Computed values

a 4-atom Cu cluster on Ru(0001), with a quarter layer of O in hcp hollows (2×2), unreacted with the surface by RPBE (remark: the same calculation in r2SCAN+rVV10 missed its lab check; rests on an intact structure that is metastable against reacting with the surface) → energy of the heaped or upright form less the flat-lying form 0.12 eV
zinc-blende Si0.5Ge0.5, V_Ge defect, an ordered alloy, charge -1, spin 1/2, about Cs symmetry, nucleus: Si with 4 Ge at 2.40 Å, 4.1 Å from the atom with the most spin, mean of 2 alike by PBEsol on HSE06 geometries (remark: a lower, rearranged state exists; the state is in doubt; the ground state is unsure; the isotropic part lacks core polarization) → ²⁹Si isotropic hf coupling (A_xx + A_yy + A_zz)/3 -11.9 MHz, anisotropic ²⁹Si hyperfine constant b (A∥ = a + 2b) -2.53 MHz